Simulation summary

GaAs (F-43m), As on Ga's site at the As core of the 30° Shockley partial, Burgers vector 1/6⟨112⟩, line along ⟨110⟩, glide plane (111), core structure: glide set, with its core atoms paired along the line, one defect per 16.0 Å of line by r2SCAN meta-GGA => shortest bond length of As at the dislocation core in the 0 charge state 2.54 angstrom, Löwdin Q(As), core site, charge state 0 0.18 e, distance r from the core center, most stable site, charge state 0 2.2 angstrom, ΔV/V (Voronoi) of its most favorable site in the clean core (q = 0) 8.0 %